Computed values

glassy Hf0.82Si0.18O2 by r2SCAN+rVV10 (remark: a learned potential made the glass) => gravimetric density 8.185 g/cm3, modulus of elasticity 131.950 GPa, average cation coordination number 5.859, average distance between bonded atoms 2.041 Å, ΔEf -3.576 eV/atom
amorphous In65Hf24Zr11 oxide by r2SCAN+rVV10 (remark: a learned potential made the glass) => specific mass 7.33 g/cm3